When gaseous ScI2⁻ (singlet, anion of: scandium diiodide) is calculated with ωB97X-D3(BJ), the distance from the scandium centre to a ligand iodine atom is 2.715 Å and the angle I-Sc-I is 180 degrees. We ran ωB97X-D3(BJ) on gaseous ScI2(OH)⁻ (doublet, anion of: hydroxodiiodoscandium) and found that its distance from the scandium centre to a ligand iodine atom is 2.771 Å, its Sc–O distance is 1.908 Å, its angle I-Sc-I is 122 degrees and its bond angle ∠(I–Sc–O) is 119 degrees. When the protonolysis reaction ScBr<sub>3</sub>(g) + HI(g) → ScBr<sub>2</sub>I(g) + HBr(g) is calculated with ωB97X-D3(BJ), the Sc-I distance (new bond, first product) is 2.61 Å, the Mayer's bond order for the new scandium-iodine bond in the first-listed product is 1.19, the Hirshfeld partial charge on the Sc atom of the first product is 0.55 e, the length of the newly formed H–Br bond in the second product is 1.42 Å and the MBO of the newly formed H–Br bond in product 2 is 0.99.